Simulation summary

Q: What does r²SCAN give for monoclinic AuAg2Bi4 (C2/m, No. 12)?
A: The density of states within about 0.2 eV of the Fermi energy is 0.397 states/eV per atom, the arithmetic mean of the Voigt and Reuss shear moduli is 10.01 GPa, the polycrystalline Young's modulus (Hill) is 28.45 GPa, the VRH Poisson's ratio is 0.421, the longitudinal acoustic velocity (polycrystalline average) is 2.563 km/s and the aggregate shear-wave velocity VS is 0.947 km/s.

Q: What does HSE give for monoclinic BaC2 (C2/m, No. 12) (on the lattice of CaC2) (remark: doubtful)?
A: The CBM effective mass is 0.39 m_e.

Task: estimate the DFT-LDA result for trigonal RuCu3Al6 (P3m1, No. 156) (+2.4% shear strain between [1-100] and [0001]).
Answer: density of states within about 0.2 eV of the Fermi energy 0.206 states/eV per atom

Task: estimate the SevenNet-0 (machine-learned potential) result for orthorhombic CaPdAg (Imma, No. 74).
Answer: bulk modulus B0 76 GPa

Task: estimate the optB88-vdW result for orthorhombic CF4 (Cmc2_1, No. 36).
Answer: calculated band gap 10.62 eV

Q: What does GGA-PBEsol give for tetragonal SrMoFeP2 (I-4m2, No. 119)?
A: The stiffness matrix element C13 is 68.79 GPa, the stiffness matrix element C33 is 86.61 GPa, the stiffness matrix element C44 is 38.55 GPa, the maximum local spin moment is 1.773 Bohr magnetons, the VRH Poisson's ratio is 0.320 and the longitudinal acoustic velocity (polycrystalline average) is 4.924 km/s.

Q: What does evGW0@PBEsol give for rhombohedral MgCdSeTe (R3m, No. 160) (-1% biaxial strain in the (10-10) plane)?
A: The calculated minimum direct energy gap is 1.938 eV.

Task: estimate the GGA-PBEsol result for monoclinic In3GaTe3Se (Cm, No. 8) (-1.5% uniaxial strain along [010]).
Answer: atomic volume 26.8 A^3/atom

Q: What does SevenNet-l3i5 (machine-learned potential) give for rhombohedral Li2CaMgI6 (R3, No. 146)?
A: The bulk modulus B0 is 21 GPa.

Task: estimate the r²SCAN result for orthorhombic Ag2SiTe3 (Imm2, No. 44) (-1.5% uniaxial strain along [100]).
Answer: lattice parameter a 4.301 Å, lattice parameter b 13.08 Å, lattice parameter c 6.466 Å, mass per unit volume 5.720 g/cm³, average nearest-neighbor distance 2.609 Å and minimum first-shell coordination distance d_min of Te 2.495 Å

Q: What does GGA-PBEsol give for triclinic MgGe2O5 (P-1, No. 2)?
A: The atomic volume is 10.2 A^3/atom.

Task: estimate the r²SCAN result for monoclinic Ag2HgSiS3Te (Cm, No. 8) (+1% biaxial strain in the (010) plane).
Answer: atomic volume 24.5 A^3/atom

Experimentally, ZnGeP2 (chalcopyrite, I-42d) has a refractive index of 3.09.
Task: estimate the HSE result for ZnGeP2 (Pmn21).
Answer: energy at which optical absorption first reaches 10 per micrometre 2.437 eV, reflectance (589 nm) 31.71 %, index of refraction at 589 nm 3.541, imaginary part of the refractive index at 589 nm 0.348, index of refraction at 193 nm 2.274 and imaginary part of the refractive index at 193 nm 2.437

Task: estimate the r²SCAN+D3(BJ) result for rhombohedral Cu2TeBr6 (R-3, No. 148) (remark: without LO-TO splitting).
Answer: highest-frequency Γ mode without LO–TO splitting 204 cm⁻¹

Q: What does MACE-MPA-0 (machine-learned potential) give for monoclinic Ba2BiTaO6 (-3% biaxial strain in the (010) plane)?
A: The total energy per atom referenced to zero strain is 22.47 meV/atom and the average in-plane stress (tensile positive) is -7.663 GPa.

Task: estimate the rev-vdW-DF2 result for Hf2Sn3Te10 (C2/m).
Answer: density of states within about 0.4 eV of the Fermi energy 0.583 states/eV per atom